β-Si3N4(0001) with 6.0 NH2 and 6.0 NH per nm², etch step (*N)2(*NH)SiH + HF(g) → (*N)2SiHF···*NH2 (HF adding across the Si-N back bond (to *NH)), 1.50 nm² cell; transition-state theory on HSE06-D3(BJ)//r²SCAN+rVV10 with a ωB97M-V cluster correction (remark: r2SCAN+rVV10 missed its lab check on barriers; a higher saddle may lie on the way); log10 of the forward rate per vacant site (s⁻¹) from the gas at a reactant partial pressure of 1 Torr and 250 °C: -3.0; log10 of the forward rate per vacant site (s⁻¹) from the gas at a reactant partial pressure of 1 Torr and 600 °C: -0.8; log10 of the rate constant in s⁻¹ for reaction from the adsorbed state at 25 °C: -8.9; log10 of the rate constant in s⁻¹ for reaction from the adsorbed state at 250 °C: 0.3; log10 of the rate constant in s⁻¹ for reaction from the adsorbed state at 600 °C: 5.1
antipolar orthorhombic (Pbca) Hf0.5Zr0.5O2 with Ti on 6.25% of the cation sites, clamped to the polar phase's (001) plane at +1% biaxial strain, in its own lowest orientation, one quasi-random Hf15Zr15Ti2O64 cell; HSE06 on r²SCAN+rVV10 geometries (remark: not checked against measurements); shift of the highest occupied level from its position in the polar Pca2_1 film, using anion alignment: -0.11 eV; CBO with respect to the polar Pca21 film, aligned at the anions: -0.14 eV
otherwise H-passivated Si(001)-2×1 surface, reaction Si2H6(g) → SiH3* + SiH3* (dissociative adsorption; SiH3 goes to the Si atom and SiH3 to the C atom) at the two atoms of one dimer (bare Si and bare C), 2.36 nm² supercell; ωB97M-V//r²SCAN+rVV10 (remark: r2SCAN+rVV10 missed its lab check on barriers); E_a (relative to the adsorbed state): 0.58 eV; ΔE_TS with reactants at infinite separation as reference: -0.05 eV; reverse activation barrier E_a(rev): 2.82 eV; energetic span δE, max(E_j − E_i) with state j after state i: 0.58 eV
amorphous In-Ga-Zn oxide (In:Ga:Zn = 5:1:3), In atom (bonded to 6 O; 3.81 Å from the defect) at an O vacancy (charge 0; the missing O was bonded to 3 In and 1 Zn; nearest metals In at 1.7 Å, In at 1.8 Å, In at 2.7 Å, Zn at 2.7 Å and In at 3.6 Å); LAK on r²SCAN geometries (remark: such values missed their lab check, which had only other elements; a learned potential made the glass); C_Q (e²qQ/h) of ¹¹⁵In: 32 MHz
asymmetric 103° (1 3 -3)/(2 0 -3) GB in C54-phase TiSi2, with a the shortest axis and c the longest; LAK + Landauer transport (remark: the same calculation in r2SCAN missed its lab check on pure metals' clean boundaries; a form of nearly equal energy has another resistance); RA product: 1.42 fΩ m²; R̄: 47.1 %; Landauer conductance divided by cross-sectional area: 0.3311 ×10¹⁵ S/m²
Y-doped polar orthorhombic HfO2 (Pca2₁) with Y on 6.25% of cation sites and charge-compensating vacancies on 1.56% of O sites, (001) layer biaxially strained by -1%, one Hf30Y2O63 quasirandom cell, no configurational averaging; r²SCAN+rVV10 (remark: not checked against measurements); calculated energy band gap (counting any defect levels): 3.82 eV
hydroxylated α-Al2O3(0001) with a bridging OH density of 15.3 nm⁻², band of the Al-O stretch of OH bonded to two Al (2 modes per cell) at the reacting site before the step O-H* + O-MoF5* → (O)2MoF4* + HF (earlier: MoF6 binds at O-H and loses F as HF), 1.4 nm² surface cell; PBEsol (remark: not checked against measurements; less sure, as it couples to atoms that were held; rough, from few k-points); sum of the two in-plane components of the infrared intensity per cell: 190 km/mol
Ge(001)-(2×1), bare except at the reaction site, reaction H* + H* → H2(g) (recombinative desorption) at neighbouring atoms of two dimers in one row (Ge-H and Si-H), 2.56 nm² supercell; HSE06-D3(BJ)//r²SCAN+rVV10 (remark: not checked against measurements); reaction energy to the separated products: 1.30 eV; ΔE_rxn (adsorbed products, before desorption): 1.33 eV
clean monoclinic WO3(001), ordered monolayer of the thiol C11H24OS (R-SH → RS* + H*, R = 11-hydroxyundecyl, H* on a surface anion); rev-vdW-DF2 (remark: this kind of calculation missed its lab check; at one density or more, protons moved, so the layer isn't quite the equation's product); grafting density σ with the lower energy per molecule (tested at 1.84 and 3.69): 3.69 molecules/nm²
gas-phase dissociation W(NtBu)2(NMe2)2⁻ → W(NtBu)2(NMe2)⁻ + NMe2; ωB97M-V//ωB97X-D3(BJ) (remark: not checked against measurements); ΔE of dissociation at 0 K: 2.51 eV
pristine Mo(110), tricarbonyl(cycloheptatriene)molybdenum adsorbed on a full inhibitor layer of butanethiol (bound by BuSH → C4H9S* + ½ H2; 5.9 per nm²), less one molecule per cell,, surface cell area 1.54 nm², p = 10 Pa; transition-state theory on r²SCAN+rVV10 (remark: not checked against measurements; with estimated vibrations); lg θ_eq for molecular adsorption at 250 °C, with no reactions considered: -8.8
initially unpassivated cubic TaN(100) with chlorine adsorbed to an areal density of 10.4 atoms/nm², reaction HCl(g) → Cl(surface) + 1/2 H2(g), 0.77 nm² supercell; rev-vdW-DF2//r²SCAN+rVV10 (remark: not checked against measurements; a rebuilt layer, which a real surface needn't reach; r2SCAN+rVV10's magnetism here may be an artefact; the slab may be too thin; the starting surface has a lower form); avg. reaction energy, zero to current coverage: -1.48 eV
gaseous InH2(NiPr2), name: (diisopropylamido)dihydridoindium; ωB97X-D3(BJ); q_Hirshfeld(In): 0.47 e; Hirshfeld charge on each terminal H atom bonded to the central In: -0.14 e; Hirshfeld charge on the diisopropylamido ligand: -0.18 e
clean m-HfO2(001), surface O atom (bonded to H and 2 Hf; 0.1 Å above the adsorbate-free surface's top heavy atom) beside reacted EtSH (split into C2H5S (on Hf) and H (on O)), adsorbed at a surface density of 0.95 × 10¹⁴ per cm²; HSE06 ΔSCF on r²SCAN+rVV10 geometries (remark: its lab check passed, but had no case like this; the surface is metastable, as it has a lower form; other products may be lower); O 1s XPS peak position on a binding-energy scale zeroed at the adsorbate-free surface's vacuum level and calibrated with one measured line: 537.73 eV; O 1s chemical shift referenced to the substrate's own O 1s line: 1.69 eV
an isolated pair of neutral Na and Sr atoms, lowest electronic state found, head-on collision, by centre-of-mass energy; scalar-relativistic CCSD(T) (remark: not checked against measurements); internuclear separation at closest approach for E = 1000 eV: 0.4777 Å; internuclear separation at closest approach for E = 3000 eV: 0.3112 Å
monoclinic zirconia in P21/c, Ti_Zr, charge -2, spin 1, about C1 symmetry, nucleus: O with 3 Zr at 2.12 to 2.18 Å and 1 Ti at 2.35 Å, 2.35 Å from the atom with the most spin; HSE06; ¹⁷O A-tensor eigenvalue of smallest magnitude: -0.48 MHz; oxygen-17 hyperfine interaction tensor eigenvalue with the middle absolute value: 0.68 MHz; ¹⁷O HFC principal value A_ii (greatest in magnitude): 2.21 MHz; A_iso^core(¹⁷O): 0.33 MHz
bare W(110), WCl5 adsorbed on a full inhibitor layer of aniline (bound by aniline → C6H6N* + ½ H2; 2.0 per nm²), 1.48 nm² cell; optB88-vdW//r²SCAN+rVV10 (remark: not checked against measurements; the inhibitors move aside, over an unknown barrier); E_ads of the molecule (negative = bound): -3.98 eV
exchange reaction CuI(g) + Si2H6(g) → CuH(g) + SiH3SiH2I(g); ωB97M-V//ωB97X-D3(BJ) (remark: not checked against measurements); reaction enthalpy ΔH_r (298 K): 84.3 kJ mol⁻¹; ΔG_rxn (100 °C, 1 bar): 82.2 kJ mol⁻¹; ΔG_rxn (200 °C, 1 bar): 81.8 kJ mol⁻¹; ΔG_rxn (300 °C, 1 bar): 81.4 kJ mol⁻¹; ΔG_rxn (400 °C, 1 bar): 81.0 kJ mol⁻¹
CaAuGa in Pnma, structure optimized with r2SCAN, axes chosen so that c > a > b; LAK; ballistic conductance per unit area across the (001) plane: 0.419 ×10¹⁵ S/m²; ballistic conductance per unit area across the (100) plane: 0.294 ×10¹⁵ S/m²; ballistic conductance per unit area across the (010) plane: 0.429 ×10¹⁵ S/m²; ballistic conductance per unit area across the (110) plane: 0.390 ×10¹⁵ S/m²; ballistic conductance per unit area across the (101) plane: 0.383 ×10¹⁵ S/m²; ballistic conductance per unit area across the (011) plane: 0.449 ×10¹⁵ S/m²
In2O3 (Ia-3) with Y on 6.25% of the In sites (1.9×10²¹ cm⁻³), periodic array of neutral dopants, site beside 6 O, at the undoped r2SCAN lattice, site symmetry 2, no spin-orbit coupling; r2SCAN (remark: the same calculation in HSE06 missed its lab check; another form is close in energy, and other methods may prefer it); calculated change in E_g with doping (host-like valence edge to host-like conduction edge): 0.237 eV
transfer of CH2 from adsorbed Pt(CH2) to the Pt(111) surface, leaving a Pt adatom; harmonic transition-state theory on RPBE//rev-vdW-DF2; decadic logarithm of the forward rate coefficient in s⁻¹ at 200 °C: 4.2; decadic logarithm of the forward rate coefficient in s⁻¹ at 300 °C: 5.7; decadic logarithm of the forward rate coefficient in s⁻¹ at 400 °C: 6.8; common logarithm of the rate constant of the back reaction in s⁻¹ per site, at 300 °C and unit coverages: 8.8
wurtzite AlN doped with Zn on 12.5% of cation sites and charge-compensated by vacancies on 4.17% of the N sites, zero pressure, one Al42Zn6N46 SQS; r²SCAN+rVV10 (remark: the same calculation in HSE06 missed its lab check); calculated energy band gap (counting any defect levels): 1.31 eV
gaseous Co(EtCp)⁻, quartet, anion of: (ethylcyclopentadienyl)cobalt; r²SCAN-D4//ωB97X-D3(BJ) (remark: the doublet is spin-contaminated, so the true gap may differ much); ΔE_el(quartet → doublet): 0.35 eV
conversion of adsorbed H2O and adsorbed iodine into adsorbed HI and adsorbed OH on Co(0001); harmonic transition-state theory on optB88-vdW//rev-vdW-DF2 (remark: the same calculation in rev-vdW-DF2 missed its lab check on barriers); log10 of the forward rate constant in s⁻¹ at 200 °C, per site at unit coverages: -3.1; log10 of the forward rate constant in s⁻¹ at 300 °C, per site at unit coverages: -0.4; log10 of the forward rate constant in s⁻¹ at 400 °C, per site at unit coverages: 1.4; common logarithm of the rate constant of the back reaction in s⁻¹ per site, at 300 °C and unit coverages: 11.4
reaction chain-C6* → 2 CCC* on Al/Co-terminated CoAl(110), chain-C6: a chain of bare carbon atoms; harmonic transition-state theory on r²SCAN+rVV10//rev-vdW-DF2 (remark: the same calculation in rev-vdW-DF2 missed its lab check on barriers; the energy of spin polarization is rev-vdW-DF2's; the slab's lower magnetic state isn't used); decadic logarithm of the forward rate coefficient in s⁻¹ at 200 °C: -4.2; decadic logarithm of the forward rate coefficient in s⁻¹ at 300 °C: -1.4; decadic logarithm of the forward rate coefficient in s⁻¹ at 400 °C: 0.5
nitrogen incorporated in place of oxygen in the amorphous Ga2O3 network, site: O, original coordination: 3 Ga (1.81, 1.89, 1.90 Å), Fermi level: CBM, reference states: ½N2 and ½O2; r2SCAN (remark: a learned potential made the glass; not checked against measurements, and a related check on crystals missed; one site in one model); E_f (q = +1): 5.90 eV; E_f (q = -1): 3.61 eV
rutile germanium dioxide, V_Ge, charge -3, spin 1/2, about C1 symmetry, nucleus: Ge with 6 O at 1.74 to 1.97 Å, 1.91 Å from the atom with the most spin; r²SCAN on HSE06 geometries; nuclear quadrupole coupling constant C_Q of ⁷³Ge: 32.8 MHz; spin-up minus spin-down electron count in the atom's Voronoi cell: -0.009 electrons
bare Cu2O(111), ordered monolayer of the thiol C6HF5S (R-SH → RS* + H*, R = pentafluorophenyl, H* on a surface anion), 3.23 molecules per nm², 2 per cell; rev-vdW-DF2 (remark: this kind of calculation missed its lab check; a non-stoichiometric surface may be more stable; the molecules pull a cation off the surface, and may etch it); height of the monolayer's topmost atom above that of the uncoated surface, excluding hydrogen atoms: 5.7 Å
Mn substituting for Co at the Σ11 (113)[1-10] symmetric tilt grain boundary in fluorite CoSi2, 2.13 solute atoms per nm²; LDA + Landauer transport (remark: the same calculation in r2SCAN missed its lab check on pure metals' clean boundaries; the functionals differ widely on the added resistance; what a magnetic solute adds depends strongly on the functional; the functionals differ on the solute's moment; may not be converged); specific resistance for spin-up electrons: 4.18 fΩ m²; specific resistance of the spin-down channel: 3.61 fΩ m²
a single Mo adatom on bare TiC(100), unreacted with the surface; RPBE (remark: the same calculation in r2SCAN+rVV10 missed its lab check); E_b = E_slab + E_atom − E_slab+atom: 3.16 eV
bulk CaF2 in Fm-3m, etch reaction CaF2(s) + NH3(g) → CaF2(NH3)(g); rev-vdW-DF2//r²SCAN+rVV10 (remark: only r2SCAN+rVV10 has a lab check's verdict); overall reaction energy per atom removed: 3.23 eV
dipolar dissociation (DD) channel e⁻ + MgH(NH2) → H⁻ + [Mg(NH2)]⁺ + e⁻ (gas phase); ωB97M-V//ωB97X-D3(BJ) (remark: not checked against measurements); thermochemical threshold at 0 K: 9.33 eV